DFT-r2SCAN gives Hf2TiRh (P4/mmm) a volumetric mass density of 11.52 g/cc, a mean NN distance of 2.846 Å, an a-axis length of 3.257 Å, a lattice parameter c of 6.904 Å and a mean Ti-site bond distance (CN = 8) of 2.945 Å.
r2SCAN+D3(BJ)-ATM predicts that YAlGa intermetallic (P6̄m2) has a calculated band gap of 0.00 eV.
rVV10 predicts that HgPtCl6 (C2/m) has a calculated minimum direct band gap of 1.166 eV.
DFT-PBEsol gives Pb₅ZnSe₂Te₄ (P3m1) a reciprocal of the direction-averaged inverse hole effective mass of 0.573 m₀.
DFT-r2SCAN gives InGa₂PBi₂ (I4̄m2) (remark: doubtful; metallic, and in good metals electrons carry most of the heat; the lattice part leaves out scattering by electrons, so may be too high) a mean κ_lat (T = 300 K) of 3.177 W/(m·K), a lattice contribution to the c-axis thermal conductivity at 300 K of 2.404 W/(m·K) and an average lattice thermal conductivity of the isotopically pure crystal at 300 K of 3.184 W/(m·K).
DFT-r2SCAN predicts that Na₃AuO (sodium gold oxide) (Pm3̄m) (+3% biaxial strain in the (001) plane) has a volume per atom of 19.5 Å³ per atom.
EAM (force field) predicts that D022 TaNi3 (I4/mmm) (+1.2% biaxial strain in the (100) plane) has a frequency of the lowest Γ-point optical mode (negative values denote imaginary frequencies) of 158.8 cm^-1.
When unstrained SrHfO3 (cubic perovskite, Pm-3m) is measured, the band gap is 6.1 eV. DD-r2SCANH predicts that strontium hafnium oxide (Cmcm) (-1.5% biaxial strain in the (010) plane) has a calculated band gap of 6.84 eV.
DFT-r2SCAN gives PtPd₃Ge₂Si₂ (Amm2) a room-temperature resistivity of 11.4 μΩ·cm.
DFT-r2SCAN predicts that VMn₃In₂C₂ (vanadium manganese indium carbide) (P3m1) has a volumetric mass density of 7.417 g/cc, a mean NN distance of 2.232 Å, an a-axis length of 3.031 Å, a lattice parameter c of 13.21 Å and a mean In-site bond distance (CN = 12) of 2.960 Å.
DFT-PBEsol predicts that AuGeAs (R3m) has a bulk modulus of 63 GPa.
PET-OMAD-S (machine-learned potential) gives RbK₃Se₂ (rubidium potassium selenide) (P4̄m2) a volume per atom of 38.1 Å³ per atom.
MS-PBEl predicts that Sc₂SeS (R3m) has a calculated band gap of 0.00 eV.
HISS predicts that AgZnAsO₄ (I4̄) (-0.75% biaxial strain in the (001) plane) has a calculated minimum direct band gap of 4.291 eV.
DFT-HSE06 gives CsKAu2Se2 (Amm2) an a-axis length of 6.920 Å, a length of lattice vector b of 6.994 Å, a lattice parameter c of 8.877 Å, a volumetric mass density of 5.595 g/cc, a mean NN distance of 2.781 Å and an average bond length from K to its 13 closest atoms of 3.909 Å.
DFT-PBEsol gives YCuTe₂ (yttrium copper telluride) (P3m1) a volume per atom of 27.1 Å³ per atom.